DFT results

SiSn (#8), Ga on the Sn site (Ga_{Sn}) (next to 4 Si), with 12.5% gallium by BLYP => DOS within ~0.4 eV of E_F 0.158 states/eV per atom
MnCoNi2 (#123), vanadium on the Mn site, 1 in every 8 substituted by PBEsol => DOS within ~0.4 eV of E_F 1.270 states/eV per atom, spin polarization near E_F 15.28 %, total magnetic moment per cell 32.43 Bohr magnetons, largest on-site spin moment 2.748 Bohr magnetons
CaPt4Ag (#216), neutral H interstitial defect (H_{i}), cell size N_atoms = 24 by SCAN => DOS within ~0.4 eV of E_F 0.513 states/eV per atom
Ta10Ge7 (#162), In on the Ge site (In_{Ge}) (6-fold site), 1 in every 14 substituted by r2SCAN+SOC => DOS within ~0.4 eV of E_F 0.444 states/eV per atom
PtPdAgGa (#99), Pb on the Ga site (Pb_{Ga}), 1 in every 8 substituted by mBEEF => DOS within ~0.4 eV of E_F 0.277 states/eV per atom
Mg2Pd5Al (#55) by r2SCAN => DOS within ~0.4 eV of E_F 0.221 states/eV per atom
VMoIr6 (P-6m2) by PBEsol => DOS within ~0.4 eV of E_F 0.529 states/eV per atom
In2PSb (#156) by rev-vdW-DF2 => DOS within ~0.4 eV of E_F 0.080 states/eV per atom
KLaFe2O6 (#123), neutral La antisite on the K site (La_{K}), cell size N_atoms = 40 by r2SCAN => DOS within ~0.4 eV of E_F 0.228 states/eV per atom, spin polarization near E_F -5.83 %, largest on-site spin moment 3.411 Bohr magnetons
full-Heusler HfNi2Sn (Fm-3m), Ta substituting for Hf, 1 in 8 by PBEsol => DOS within ~0.4 eV of E_F 0.498 states/eV per atom
Fe2Ni7 (#162) by BEEF-vdW => DOS within ~0.4 eV of E_F 1.087 states/eV per atom, spin polarization near E_F -64.01 %, largest on-site spin moment 2.676 Bohr magnetons
HfZr5TiN7 (#8), Cl on the N site (Cl_{N}) (site 2 of 7), 1 in every 21 substituted by r2SCAN => DOS within ~0.4 eV of E_F 0.349 states/eV per atom
SrCaLa2In4 (#166) by r2SCAN => DOS within ~0.4 eV of E_F 0.616 states/eV per atom
CaZn4Al2 (#139) by LDA => DOS within ~0.4 eV of E_F 0.390 states/eV per atom
A15 Cr3Si by MS1 => DOS within ~0.4 eV of E_F 0.644 states/eV per atom
B2 CoAl, Sc on the Al site (Sc_{Al}), 1 in every 16 substituted by r2SCAN+SOC => DOS within ~0.4 eV of E_F 0.440 states/eV per atom
NaIn3 (#221) by PBEsol (remark: doubtful) => DOS within ~0.4 eV of E_F 0.396 states/eV per atom
B7N5P2 (#160) by MS-PBEl => DOS within ~0.4 eV of E_F 0.051 states/eV per atom
Ti6WIr5 (#65), neutral vacancy on the Ir sublattice (V_{Ir}) (site 2 of 3), cell size N_atoms = 36 by HSE06 => DOS within ~0.4 eV of E_F 0.445 states/eV per atom
Pd3AuBi2Sb6 (R-3) by PBEsol => DOS within ~0.4 eV of E_F 0.390 states/eV per atom, Voigt–Reuss–Hill shear modulus 30.02 GPa, Young's modulus (Voigt–Reuss–Hill average) 81.34 GPa, elastic tensor component C11 131.6 GPa, elastic tensor component C12 71.34 GPa, elastic tensor component C13 78.60 GPa
Sr2AgSn5 (#107), Ga on the Sn site (Ga_{Sn}) (8-fold site), 1 in every 20 substituted by PBEsol => DOS within ~0.4 eV of E_F 0.433 states/eV per atom
Pt6Cu5As (Immm), neutral Pt vacancy (next to 1 As, 7 Cu and 4 Pt), 36-atom cell by r2SCAN => DOS within ~0.4 eV of E_F 0.446 states/eV per atom
Ag2Cu5Al5 (#156), Ni on the Ag site (Ni_{Ag}) (next to 9 Ag and 3 Cu), 1 in every 8 substituted by mTASK => DOS within ~0.4 eV of E_F 0.287 states/eV per atom
C15 ZrMo2 (#227) by rSCAN => DOS within ~0.4 eV of E_F 0.564 states/eV per atom
TaMo3S7Te (#156), neutral vacancy on the Mo sublattice (V_{Mo}) (site 3 of 3), cell size N_atoms = 36 by rVV10 (remark: doubtful: the average over energy may be far from the value at the Fermi level itself, and can even change the other way) => DOS within ~0.4 eV of E_F 0.423 states/eV per atom
Ti2MnTe6 (#164), neutral Mn antisite on the Ti site (Mn_{Ti}), cell size N_atoms = 36 by rVV10 => DOS within ~0.4 eV of E_F 0.620 states/eV per atom, spin polarization near E_F -1.21 %, total magnetic moment per cell 14.53 Bohr magnetons, largest on-site spin moment 3.212 Bohr magnetons
Ca8Bi5S (I-4), neutral Ca vacancy (9-fold site), 28-atom cell by r2SCAN => DOS within ~0.4 eV of E_F 0.070 states/eV per atom
NiAlGe (#216), Pd on the Ni site (Pd_{Ni}), 1 in every 8 substituted by HSE06 => DOS within ~0.4 eV of E_F 0.260 states/eV per atom
Sr3Nb4O12 (#204) by HSEsol => DOS within ~0.4 eV of E_F 0.149 states/eV per atom
ScTi2Al4 (#139), neutral vacancy on the Ti sublattice (V_{Ti}), cell size N_atoms = 28 by TASK => DOS within ~0.4 eV of E_F 0.701 states/eV per atom
Sc2Mo2Cr7Co (#6), far configuration by HSE06 => DOS within ~0.4 eV of E_F 0.618 states/eV per atom
Mg4Bi3 (#220), neutral Bi antisite on the Mg site (Bi_{Mg}), cell size N_atoms = 28 by optB86b-vdW => DOS within ~0.4 eV of E_F 0.466 states/eV per atom